Computed values

With r2SCAN+rVV10, we obtain for the (110) surface of α-PbO2-type (Pbcn) GeO2 (Δμ(H2O) = -1.5 eV vs. the isolated molecule at 0 K, lowest surface-energy termination found) (remark: not checked against measurements) a H2O coverage of 6.1 H2O per nm².
With r2SCAN+rVV10, we obtain for the (201) surface of Pbca Hf0.5Zr0.5O2 (a as the long axis, water chemical potential -1.0 eV referenced to the free H2O molecule's energy at 0 K, most stable termination found) (remark: not checked against measurements) a H2O coverage of 8.0 H2O per nm².